[GGA-PBE] tetragonal BaCuCoAs2 [I-4m2], -1% biaxial strain in the (001) plane: strain component in the direction normal to (001) = 1.420 %
[GGA-PBE] antiferrodistortive strontium titanium trioxide, -3.6% biaxial strain in the (001) plane: strain component in the direction normal to (001) = 2.966 %
[GGA-PBEsol] tetragonal MgZn3O4 [I-42m], +3% biaxial strain in the (001) plane: strain component in the direction normal to (001) = -4.937 %
[GGA-PBE] rutile titanium(IV) oxide, +1.5% biaxial strain in the (001) plane: strain component in the direction normal to (001) = -0.860 %
[GGA-PBEsol] KCuTiN2 [P-4m2], +0.5% biaxial strain in the (001) plane: strain component in the direction normal to (001) = -0.208 %
[GGA-PBE] tetragonal HfNi2Si2 [I4/mmm], +1.6% biaxial strain in the (001) plane: strain component in the direction normal to (001) = -1.639 %
[GGA-PBE] CaWO4 [I41/a], -3% biaxial strain in the (001) plane: strain component in the direction normal to (001) = 2.542 %
[r2SCAN meta-GGA] tetragonal silver tetrafluoroaurate (AgAuF4) [I4/mcm], -1% biaxial strain in the (001) plane: strain component in the direction normal to (001) = 1.144 %
[GGA-PBEsol] tetragonal BaSrZr2O6 [P4/mmm], -2% biaxial strain in the (001) plane: strain component in the direction normal to (001) = 1.020 %
[GGA-PBEsol] tetragonal Co3Pt2Cu3 [P4mm], -3% biaxial strain in the (001) plane: strain component in the direction normal to (001) = 3.748 %
[r2SCAN meta-GGA] tetragonal Re3Ir [I4/mmm], -1% biaxial strain in the (001) plane: strain component in the direction normal to (001) = 0.847 %
[GGA-PBEsol] HfZrO4 [I41/a], +1.5% biaxial strain in the (001) plane: strain component in the direction normal to (001) = -0.575 %
[GGA-PBEsol] tetragonal AuSn2 [I4/mmm], -2.4% biaxial strain in the (001) plane: strain component in the direction normal to (001) = 2.895 %
[GGA-PBE] matlockite PbFCl, +3% biaxial strain in the (001) plane: strain component in the direction normal to (001) = -3.973 %
[GGA-PBEsol] tetragonal lanthanum copper oxyselenide (LaCuOSe) [P4/nmm], +3% biaxial strain in the (001) plane: strain component in the direction normal to (001) = -3.621 %
[GGA-PBEsol] kesterite copper zinc tin sulphide, +1.6% biaxial strain in the (001) plane: strain component in the direction normal to (001) = -2.057 %